Calculated properties

Mn at the Σ5 (310)[001] symmetric tilt grain boundary in fcc Rh, 1.09 solute atoms per nm² by RPBE (remark: the same calculation in r2SCAN missed its lab check; the functionals disagree on the sign) => segregation energy from its most stable site in bulk Rh (negative if bound) (most stable site) -0.05 eV